rhombohedral Ga2AlB2N5 in R3m, no. 160 (pressure: 6 GPa) was studied in HSE06, where its computed minimum direct energy gap equals 4.802 eV.

Within LDA, hexagonal Pt2Al3 in P63/mmc, no. 194 is found to have a D(E) averaged from about 0.2 eV below to about 0.2 eV above EF of 0.411 states/eV per atom.